Compound & Symmetry & Method & Remark & Conduction-band effective mass [mₑ] \\
\hline
Cd3PFI2 & Pm & AM05 & - & 0.20 \\
Ca₂MgS₃ & P-3m1, trigonal & DFT (r2SCAN) & - & 0.45 \\
RbKCu₂Se₂ & P-3m1, trigonal & DFT (r2SCAN) & - & 0.12 \\
ScCd₂BiO₆ & R3, rhombohedral & DFT (r2SCAN) & - & 0.29 \\
KRbI2BrCl & P1 & hybrid DFT (HSE06) & - & 0.85 \\
Mg4S2SeTe & Amm2 & DFT (PBEsol) & - & 0.24 \\
Ag2LiSbTe4 & I-42m & DFT (r2SCAN) & doubtful: the gap is so narrow that the bands may be inverted & 0.07 \\
Sr₃Ca₃Ga₄As₈ & C2, monoclinic & PBEsol+D3 & - & 0.31 \\
GaPS₂Se₂ & P1, triclinic & DFT (PBEsol) & - & 0.75 \\
KTiF5 & Immm & SG4 & doubtful & 3.99 \\
NaGaSe₂ & I-42d, tetragonal & DFT (r2SCAN) & - & 0.24 \\
KZrPO₅ & C2/c, monoclinic & DFT (LDA) & - & 1.38 \\
Cs₂CaMgSb₂ & P-4m2, tetragonal & DFT (PBEsol) & - & 0.19 \\
BeAg₂TiSe₄ & I-4, tetragonal & SCAN+rVV10 & - & 1.07 \\
CaAl₂S₄ & Cccm, orthorhombic & DFT (PBEsol) & - & 0.80 \\
Zn3Zr2TiN6 & P31m & r2SCAN+D3(BJ)-ATM & doubtful & 1.57 \\
MgPb5ZnTe7 & R3m & DFT (PBEsol) & - & 0.56 \\
K₂NaLiCu₄Se₄ & C2/m, monoclinic & DFT (r2SCAN) & - & 0.12 \\
Cs₃Ag₂Br & P4/mmm, tetragonal & TASK & - & 0.48 \\
PbHg₃S₄ & I-42m, tetragonal & DFT (LDA) & doubtful & 0.29 \\
CsLiCdTeSe & C222₁, orthorhombic & DFT (PBEsol) & - & 0.18 \\
Al₅Bi₃Se₃ & Pmm2, orthorhombic & HLE16 & - & 0.09 \\
KRb2InCl6 & R-3 & DFT (r2SCAN) & - & 0.69 \\
Fr₂AsIBr₄ & I4mm, tetragonal & MS0 & - & 1.01 \\